With DFT-PBEsol, we obtain for diffusion of the Ir self-interstitial along the coincidence interface of IrAl(110) with O-terminated α-quartz SiO2(0001) (10:6 supercell match, relative rotation 0°, with the strain (1.4% and -0.6%) applied to SiO2) (remark: the same calculation in r2SCAN missed its lab check; an idealized interface; metastable, as the host can rebuild around the defect) a segregation energy from the same defect in bulk IrAl (negative if bound) of -6.46 eV. With DFT-r2SCAN, we obtain for migration of the complex of substitutional Cl and a vacancy on Al sites along the Σ3 (112) symmetric tilt grain boundary about [1-10] in CsCl-structured IrAl (remark: not checked against measurements) a segregation energy from the same defect in bulk IrAl (negative if bound) of -0.43 eV.